Calculated properties

r2SCAN meta-GGA gives CaYCo2Si4 (Amm2) a volume-normalized absorption cross section of a small nanosphere in water (400–700 nm) of 18 μm²/μm³ and a volume-normalized absorption cross section of a small nanosphere in water (700–1350 nm) of 8.6 μm²/μm³.